{"formula": "La3TiSb5", "sg": "P63/mcm", "case": "Ga substituting for Sb (8-fold site), 1 in 20", "xc": "r2SCAN+SOC", "electronic DOS in a window of about ±0.4 eV centered on the Fermi energy [states/eV per atom]": 0.381}
{"formula": "Ag5Sn", "sg": "R32", "case": "Pb substituting for Sn, 25% Pb", "xc": "PBEsol", "electronic DOS in a window of about ±0.4 eV centered on the Fermi energy [states/eV per atom]": 0.274}
{"formula": "La2SnSe5", "sg": "Pbam", "xc": "r2SCAN-L", "electronic DOS in a window of about ±0.4 eV centered on the Fermi energy [states/eV per atom]": 0.151}
{"formula": "Ba3ScBi2O9", "sg": "P-3m1", "case": "neutral Bi vacancy, 30-atom cell", "xc": "r2SCAN", "electronic DOS in a window of about ±0.4 eV centered on the Fermi energy [states/eV per atom]": 0.646}
{"formula": "Ti3TaGe2Si6", "sg": "C222", "case": "neutral antisite Ta on the Ti sublattice (next to 4 Ge and 6 Si), 48 atoms/cell", "xc": "r2SCAN", "electronic DOS in a window of about ±0.4 eV centered on the Fermi energy [states/eV per atom]": 0.266}
{"formula": "Ti2MnIr2NiAl2", "sg": "P-4m2", "xc": "AM05", "electronic DOS in a window of about ±0.4 eV centered on the Fermi energy [states/eV per atom]": 0.493}
{"formula": "ScTa5Nb3", "sg": "Imm2", "xc": "r2SCAN", "electronic DOS in a window of about ±0.4 eV centered on the Fermi energy [states/eV per atom]": 1.309, "ΔE_mix vs. I4/mmm ScNb8 and I4/mmm ScTa8 [meV per atom]": -4.193}
{"formula": "LaPd4Al3", "sg": "C2/m", "xc": "WC", "electronic DOS in a window of about ±0.4 eV centered on the Fermi energy [states/eV per atom]": 0.482}